First-principles data

r2SCAN run on ordered InAs0.5Sb0.5 (P-4m2, No. 115) finished: E − E(R3m ordering) = -4.109 meV atom⁻¹
mBEEF run on SrCaIr3Rh (R-3m, No. 166), ordered, space group R-3m, 25% unlike pairs (remark: doubtful: it includes the strain energy of another functional's geometry) finished: E − E(R3m ordering) = -8.156 meV atom⁻¹
PET-OMAD-S (machine-learned potential) run on Cs2K2CdAsP (R-3m, No. 166), ordered, space group R-3m, 0% unlike pairs finished: E − E(R3m ordering) = -0.211 meV atom⁻¹
PBEsol run on KNa2Au3AsP (P1, No. 1) finished: E − E(R3m ordering) = 0.625 meV atom⁻¹
HSE06 run on Ag3NbSeTe3 (Ima2, No. 46) finished: E − E(R3m ordering) = 2.948 meV atom⁻¹
vdW-DF3-opt1 run on Ca3Cu7MgZn (R-3m, No. 166), ordered, space group R-3m, 100% unlike pairs (remark: doubtful: it includes the strain energy of another functional's geometry) finished: E − E(R3m ordering) = 0.505 meV atom⁻¹
HSE12s run on TaTiNbW4Cr (R-3m, No. 166), ordered, space group R-3m, 0% unlike pairs (remark: doubtful: it includes the strain energy of another functional's geometry) finished: E − E(R3m ordering) = -1.569 meV atom⁻¹
PBEsol run on Ga3AlN3P (Imm2, No. 44), ordered, space group Cm, 42% unlike pairs finished: E − E(R3m ordering) = 22.66 meV atom⁻¹
r2SCAN run on Au2InSn (Pm), Pm order with 100% unlike pairs (remark: doubtful) finished: E − E(R3m ordering) = 13.83 meV atom⁻¹
r2SCAN run on Pb7Se3Te4 (R-3m, No. 166), ordered, space group R-3m, 29% unlike pairs finished: E − E(R3m ordering) = -0.061 meV atom⁻¹
PBEsol run on ordered Hg0.5Zn0.5Se (P-4m2, No. 115), ordered, space group Pm, 67% unlike pairs finished: E − E(R3m ordering) = -14.67 meV atom⁻¹